Simulation summary

Calculations on a Te-for-O substitution (Te_O) in β-Ga2O3 (C2/m) (charge +1, spin 1/2, on the O site with 3 Ga at a mean 1.91 Å, about Cs symmetry, nucleus: O with 4 Ga at 1.87 to 2.14 Å, 3.09 Å from the atom with the most spin) with DFT-HSE06 (remark: this charge is never the stable one) yield a ¹⁷O principal hyperfine coupling constant (smallest in magnitude) of -10.5 MHz, a ¹⁷O HFC principal value A_ii (second largest in magnitude) of -10.9 MHz, a ¹⁷O A-tensor eigenvalue of largest magnitude of -21.6 MHz and a core-polarisation term of the isotropic ¹⁷O HFCC of 2.65 MHz.
With DFT-PBEsol, we obtain for anatase TiO2 with 1 Y for Ti and 1 V for Ti in 16 formula units (lowest arrangement found, stress-free, space group P1, the ideal anatase cell's axes a ≤ b, single domain at 0 K and fixed strain) (remark: the same calculation in r2SCAN+rVV10 missed its lab check; seems to include a switch that may be irreversible; the cell is polar, so this may be a frozen ferroelectric's response) an ε_r along b between E = −1 and +1 MV/cm of 84.2, an induced dipole moment per unit volume along b at 1 MV/cm (dielectrically stiffer sense) of 4.61 μC/cm², a volumetric capacitive energy density at 1 MV cm⁻¹ along b, for the field sign giving the smaller induced polarization of 2.26 J/cm³, an induced polarization ΔP at E = 1 MV/cm in the more polarizable sense of b of 10.11 μC/cm² and a dielectric energy density at 1 MV/cm applied in the more easily polarised sense of the b axis of 2.73 J/cm³.
Calculations on the reaction Rh(acac)(cod)* → Rh(cyclo[CH2CH2CHCHCH2CHCHCH])(acac)* + H* on Rh(211) (acac: acetylacetonate, cod: 1,5-cyclooctadiene) with RPBE//rev-vdW-DF2 yield an intrinsic activation energy of the surface step, from the adsorbed reactant of 0.50 eV and an energy of the activated complex relative to the reactant in the gas phase of 0.34 eV.
Calculations on the reaction Si-Si + HCl → Si-Cl + H-Si of one molecule with one Si-Si bond in Si40O70 model of amorphous SiOₓ with x = 1.75 (reactants, molecule in place by a typical 2.38 Å Si–Si bond, attacked Si bonded to 3 O and 1 Si, the Si that leaves bonded to 3 O and 1 Si at 107°, 108° and 118° to the bond) with r2SCAN+rVV10 (remark: the glass is a bond-switching model) yield a distance between the attacked and leaving Si atoms of 2.40 Å, an interatomic distance from the attacked Si center to the Cl of the reacting molecule of 3.76 Å, a distance of the transferred hydrogen atom from the molecule's chlorine atom of 1.29 Å and a Si···H distance (leaving atom to transferred atom) of 5.11 Å.
Calculations on the Al-H pair (Al_C–H_i) in C (Fd-3m) (total magnetic moment 0 μB for q = 0 and 1 μB for q = -1) with DD-r2SCAN (remark: the pair isn't bound at some charges) yield a ΔQ (0/-1) of 2.71 amu^½ Å and a maximum atomic displacement between charge states 0 and -1 of 1.09 Å.
With transition-state theory with Eckart tunneling on r2SCAN-D4//ωB97X-D3(BJ), we obtain for the exchange reaction SiH(CH3)2(N(CH3)2) (g) + SiH4 (g) → SiH2(CH3)(N(CH3)2) (g) + SiH3CH3 (g) (remark: not checked against measurements) a log10 k at 100 °C (high-pressure limit, k in cm³ molecule⁻¹ s⁻¹) of -49.4, a log10 k at 200 °C (high-pressure limit, k in cm³ molecule⁻¹ s⁻¹) of -42.1, a log10 k at 300 °C (high-pressure limit, k in cm³ molecule⁻¹ s⁻¹) of -37.2 and a log10 k at 400 °C (high-pressure limit, k in cm³ molecule⁻¹ s⁻¹) of -33.8.
With ωB97X-D3(BJ), we obtain for TiF4 + HBr → TiBrF3 + HF (gas-phase protonolysis) a H-F distance (new bond, second product) of 0.93 Å and a Mayer bond order of the second product's new hydrogen–fluorine bond of 0.97.
With r2SCAN+rVV10, we obtain for cation–anion codoped Pca2₁ HfO2 (Sc on 6.25% of cation sites, H on 3.12% of anion sites) (σ = 0, single SQS configuration, Hf30Sc2O62H2) an effective coordination number (ECN) of H of 3.0 and an average bond length l_av of H of 2.174 Å.
Calculations on interstitial Ge in amorphous Ta3N5 (averaged over cells with only the lowest-energy site of each counted) with PBEsol on r2SCAN geometries (remark: not checked against measurements; a learned potential made the glass; charge or spin leaves the guest in some cells; a charge between them is left out, as it didn't stay on the guest) yield a (+2/+4) charge transition level above the VBM of 0.96 eV.
Calculations on cleavage along the (001) plane of SiO2 (P4_2/mnm) (rutile-type, stepped cut in a 5.92 × 5.92 Å cell) with DFT-r2SCAN (remark: not checked against measurements; may depend on the slab's thickness) yield a relaxed work of separation W_sep for the lowest-energy structure found with r2SCAN (both surfaces combined) of 4.42 J/m².
With rev-vdW-DF2, we obtain for an ordered monolayer of the amine C12H27N (R-NH2 → RNH2*, R = dodecyl) on uncoated rutile-phase SnO2(110) (surface density 2.33 molecules per nm², 1 in each cell) (remark: this kind of calculation missed its lab check; sensitive to the slab's thickness; such changes were mostly too negative) a ΔWF upon coating (vacuum-level offset, band bending not included) of -2.22 eV.
Calculations on the Si-Zr pair (Si_Y–Zr_Y) in cubic Y2O3 (Ia-3) (charge -1, C1 symmetry, local vibrational mode: the 2nd highest of 2 found about its light atoms, mainly a stretch of O-Si) with DFT-r2SCAN (remark: its lab check passed, but had no case like this) yield a harmonic wavenumber ν̃ of 707 1/cm, a harmonic wavenumber for ²⁸Si → ³⁰Si isotopic substitution at the Si atom of the defect of 702 1/cm and a ¹⁸O-labelled mode wavenumber in the harmonic approximation (label replacing one ¹⁶O at 1.72 Å from the Si of the defect) of 685 1/cm.
With CCSD(T)//ωB97X-D3(BJ), we obtain for ion-pair production in the gas phase (e + [MgF2]2 → MgF2⁺ + MgF2⁻ + e) (remark: not checked against measurements) a thermochemical threshold at 0 K of 14.91 eV.
With LC-ωPBE-D3(BJ)/SMD//B3LYP-D4, we obtain for the aqueous cleavage of the Si-Si bond of Si(OH)-Si at a corner of a ten-atom cage cut from silicon and capped with H, as on a (111) face (a cluster model of silicon) by water (helped by NH3) (3 extra explicit H2O, [etchant] = 1 M, direct route, no adduct) (remark: this method missed its lab check; the change with temperature is unreliable) a log10 of the Eyring rate constant per bond (s⁻¹) at 80 °C and 1 M etchant of 1.1.
With collision-limit rate theory on r2SCAN-D4//ωB97X-D3(BJ), we obtain for the ligand-exchange pathway from ScHBr2 + BH3 to ScH2Br + BH2Br in the gas phase (remark: not checked against measurements; no saddle was found, and the real rate may be far lower; the pair may be trapped as a complex) a log10 k_∞ at 100 °C (upper limit, k_∞ in cm³ molecule⁻¹ s⁻¹) of -28.7, a log10 k_∞ at 200 °C (upper limit, k_∞ in cm³ molecule⁻¹ s⁻¹) of -24.4, a log10 k_∞ at 300 °C (upper limit, k_∞ in cm³ molecule⁻¹ s⁻¹) of -21.6 and a log10 k_∞ at 400 °C (upper limit, k_∞ in cm³ molecule⁻¹ s⁻¹) of -19.6.
With optB88-vdW//rev-vdW-DF2, we obtain for Mo(NH)I3* → MoNI3* + H* on the Mo/N-terminated β-Mo2N(001) surface (remark: this method puts whole depositions too far uphill; the program warned about an electronic state) a surface reaction energy ΔE, each adsorbate in its own cell of -0.19 eV.
Calculations on a (111) slab of hafnium nitride HfN (Fm-3m) (N atom 2.34 Å beneath the outermost atom of a slab with a stepped cut, thickness 15.7 Å, in-plane cell 3.20 Å × 5.54 Å) with DFT-r2SCAN (remark: r2SCAN probably overstates the clean faces' magnetism) yield a Bader charge of -1.89 e and a shortest N-Hf interatomic distance of 2.25 Å.
Calculations on an H atom (neighbours In at 1.78 Å (which has 4 O), In at 1.96 Å (5 O); nearest O at 2.29 and 2.45 Å) at interstitial H (charge -1; as H on metal; nearest metals In at 1.8 Å, In at 2.0 Å, Ga at 2.8 Å, Ga at 2.8 Å and In at 3.2 Å) in amorphous oxide of In and Ga in the atomic ratio 1:5 with LAK on r2SCAN geometries (remark: such values missed their lab check, which had only other elements; a learned potential made the glass; usually not the lowest form at this charge; includes a lasting rearrangement of the glass) yield a ²H QCC (C_Q) of 0.061 MHz and an asymmetry η_Q of the quadrupole coupling tensor of 0.27.
With PBEsol on r2SCAN geometries, we obtain for Zn on Nb's site in Nb (Im-3m) (remark: not checked against measurements) a Zn defect formation energy (reference: elemental bulk Zn) of 0.03 eV.
With RPBE, we obtain for an isolated Pd atom on pristine Pnma-NiSi(010) (b < a, c) (remark: the same calculation in r2SCAN+rVV10 missed its lab check on barriers; the thin slab distorts; the surface is metastable, as it has a lower form) an E_d (hopping, second easiest direction) of 1.479 eV.
Calculations on a Sc-for-Ge substitution (Sc_Ge) in cristobalite-like GeSe2 (I-42d) (atoms exchanged with reservoirs of the pure elements) with DFT-HSE06 (remark: a hybrid suits this metal reservoir poorly; not checked against measurements) yield a formation energy ΔE_f with the Fermi level at the center of the bandgap of -2.65 eV, a favored charge state for the Fermi level at the gap center of -1 e, an E_form at the VBM (q = +1) of -2.48 eV and an E_form at the VBM (q = -1) of -1.43 eV.
With r2SCAN + T-matrix and Boltzmann transport, we obtain for an Ir-for-Al substitution (Ir_Al) in aluminum nitride AlN (orientation-averaged, defect charge -1, spin moment 3 μ_B, concentration 1·10²⁰ cm⁻³, neglecting scattering by free electrons and holes) (remark: this method missed its lab check on dopants that give free carriers; the defect's scattering is probably a little low; leaves out scattering by the defect's spin or reorientation) a lattice thermal conductivity at 300 K with defect scattering from force-constant changes only of 162 W/m·K.
Calculations on the La-Nb pair (La_Zr–Nb_Zr) in monoclinic ZrO2 (charge -1, spin 1/2, about C1 symmetry, nucleus: Nb with 7 O at 1.98 to 2.29 Å, part of the defect and with the most spin) with r2SCAN on HSE06 geometries (remark: transition-metal guests' couplings missed their lab check; much of the isotropic part may be the PAW potential's error; the PAW potential put a test molecule's isotropic part far off; the orbital term is left out, and may be large; in a test radical the isotropic part was over 25% off the all-electron value) yield an isotropic part of the ⁹³Nb hyperfine tensor of -265 MHz.
With PBEsol on HSE06 geometries, we obtain for an O vacancy (charge +2; at the interface; nearest its centre are O at 1.9 Å, O at 2.0 Å and O at 2.3 Å) in a stack of non-crystalline HfO2 layer over a non-crystalline In2O3 underlayer (remark: atoms' shifts narrowly missed their lab check; one small model of the interface; includes a wider rearrangement of the stack) an initial-state contribution to the defect-induced O 1s binding-energy shift of an atom 1.9 Å from the defect's center of 0.90 eV, an initial-state contribution to the defect-induced O 1s binding-energy shift of an atom 2.0 Å from the defect's center of 0.49 eV, an initial-state contribution to the defect-induced O 1s binding-energy shift of an atom 2.3 Å from the defect's center of 0.66 eV, an initial-state contribution to the defect-induced Hf 4f binding-energy shift of an atom 2.3 Å from the defect's center of 0.39 eV, an initial-state contribution to the defect-induced Hf 4f binding-energy shift of an atom 2.4 Å from the defect's center of 0.42 eV and an initial-state contribution to the defect-induced Hf 4f binding-energy shift of an atom 2.5 Å from the defect's center of -0.08 eV.
With LAK on r2SCAN geometries, we obtain for a Ga atom (bonded to 5 O; 3.22 Å from the defect) at an O vacancy holding one H (charge -1; as H on metal; the missing O was bonded to 1 In and 2 Ga; nearest metals Ga at 1.7 Å, Ga at 1.9 Å, In at 2.2 Å, In at 3.2 Å and Ga at 3.5 Å) in amorphous oxide of In and Ga in the atomic ratio 1:2 (remark: such values missed their lab check; a learned potential made the glass; the structure isn't a minimum in HSE06; metals trap two of the electrons, and in HSE06 such forms are almost never as stable as charge +1) a ⁷¹Ga quadrupolar coupling constant C_Q of 17.3 MHz.
With HSE06-D3(BJ)//r2SCAN+rVV10, we obtain for the reaction O-H* + V(NMe2)4 → O-V(NMe2)3* + HNMe2 (first ligand exchange) on hydroxylated alpha-Al2O3 (0001) surface with 15.3 bridging OH groups per square nanometre (periodic surface cell, 1.37 nm²) (remark: r2SCAN+rVV10 missed its lab check on barriers) a barrier height referenced to the adsorbed state of 1.27 eV, a transition-state energy relative to the separated reactants of 0.38 eV, an E_a,rev (from adsorbed products) of 1.92 eV and an overall kinetic barrier for reaction and desorption (largest cumulative climb between any state and a later one) of 1.27 eV.
Calculations on Al on Ge's site next to Ga on Ge's site in rutile GeO2 (P42/mnm) (charge 0, spin 1, about Cs symmetry, nucleus: Ga with 6 O at 1.87 to 2.06 Å, part of the defect, 2.06 Å from the atom with the most spin) with DFT-HSE06 yield a ⁶⁹Ga quadrupole coupling constant of 19.6 MHz, an asymmetry of the EFG tensor of 0.49, a Voronoi spin population of the atom of -0.011 electrons, a s contribution to the site's PAW-sphere spin magnetisation of -0.005 electrons, a l = 1 component of the spin population in the atom's PAW sphere of -0.010 electrons and a d contribution to the site's PAW-sphere spin magnetisation of -0.002 electrons.
Calculations on CH2 adsorbed on the (111) face of iridium with an existing adlayer of 3.1 acac/nm² (1.61 nm² cell, acac: acetylacetonate) with rev-vdW-DF2 (remark: the layer rearranges into a lower form than its reference; the layer has a lower arrangement that the search missed; the search may have missed a lower arrangement of the layer) yield a shortest C-Ir distance (adsorbate C, surface Ir) of 2.02 Å, a shortest H-Ir distance (adsorbate H, surface Ir) of 1.79 Å and a d_max(C-H) within the adsorbate of 1.25 Å.
Calculations on Al(N(CH3)2)2(hfac) adsorbed on Al/Cu-terminated η2-CuAl(001) (axes b < c < a) (hfac: hexafluoroacetylacetonate) with RPBE//rev-vdW-DF2 (remark: the same calculation in rev-vdW-DF2 missed its lab check) yield a ΔE_ads (negative for stable adsorption) of -1.16 eV and a formation energy with respect to solid Al and gas-phase CH4, NH3, H2O, HF and H2 of 12.91 eV.
Calculations on rock-salt AlN co-doped with 12.5 at.% Sr and 12.5 at.% Hf (cation basis) (σ = 0, single SQS configuration, Al36Sr6Hf6N48) with r2SCAN+rVV10 yield an effective coordination number (ECN) of N of 4.3 and an average bond length l_av of N of 2.026 Å.
With r2SCAN+rVV10, we obtain for a C-for-Te substitution (C_Te) in Bi3SbTe6 (R-3m) (ordered alloy, Wyckoff position 6c coordinated by 3 Bi atoms at 3.07 Å on average) (remark: a lower state may be missing; the spin is unsure; this charge state isn't settled) a C local moment for q = -1 (PAW sphere) of 0.40 Bohr magnetons.
Calculations on Os on Si's site in beta-Si3N4 (P63/m) (charge +1, spin 1/2, about Cs symmetry, nucleus: Si with 4 N at 1.73 Å, 5.36 Å from the atom with the most spin, mean of 2 alike) with PBEsol on HSE06 geometries (remark: the isotropic part lacks core polarization) yield an isotropic hyperfine constant a(²⁹Si) of -3.49 MHz and a b(²⁹Si) (A∥ = a + 2b) of -0.41 MHz.